Calculated properties

HISS predicts that O-deficient site (V_O) with added S close to the a-HfO2/a-In2O3 interface (2.4 Å into the amorphous In2O3 from interface 1) (remark: one site in one model; one charge is only metastable; the glass itself may hold the carrier; the passivant doesn't stay bonded at the defect; a nearby site is lower; a lower state of another sort isn't counted; includes a wider rearrangement of the stack; the same calculation in HSE06 missed its lab check) has an E_t − E_v (+6/+5), a-In2O3 of 3.60 eV.